First-principles data

SevenNet-0 (machine-learned potential) predicts that Si5C2Sn3 (Cm, #8) has a lowest Γ-point phonon frequency excluding acoustic modes (imaginary reported as negative) of 40.13 cm-1. DFT-PBEsol predicts that NaCl3 (R-3m, #166) (+1% uniaxial strain parallel to [1-100]) has an E(ε) − E(0) of -0.078 meV per atom and a uniaxial tensile stress (negative in compression) of 0.048 GPa.